1. 30 nm As-doped Si layer (1×10²¹ cm⁻³) on a substrate doped with B (1×10¹⁸ cm⁻³) after annealing at 1250 °C for 0.0086 s with the interstitial concentration scaled by a factor of 0.8: PBEsol advance of the dopant front during drive-in 3.13 nm, sheet resistivity 194 Ω/sq, junction slope 0.428 nm/decade, active dopant conc. (surface) 22.0 10¹⁹ cm⁻³
2. heavily phosphorus-doped surface layer (4×10²⁰ cm⁻³, initially 35 nm deep) in silicon with 5×10¹⁸ cm⁻³ background gallium after 0.001 s of diffusion at 1180 °C: PBEsol advance of the dopant front during drive-in 1.85 nm, sheet resistivity 149 Ω/sq, junction slope 0.464 nm/decade, active dopant conc. (surface) 31.5 10¹⁹ cm⁻³
3. 20 nm of Si with 4×10²⁰ cm⁻³ P on 4×10¹⁸ cm⁻³ B, after 0.001 s at 1200 °C: PBEsol advance of the dopant front during drive-in 2.25 nm, sheet resistivity 253 Ω/sq, junction slope 0.514 nm/decade, active dopant conc. (surface) 32.5 10¹⁹ cm⁻³
4. 20 nm of Si with 6×10²⁰ cm⁻³ P on 1×10¹⁸ cm⁻³ In, after 0.0035 s at 1250 °C: PBEsol advance of the dopant front during drive-in 8.37 nm, sheet resistivity 210 Ω/sq, junction slope 0.967 nm/decade, active dopant conc. (surface) 40.5 10¹⁹ cm⁻³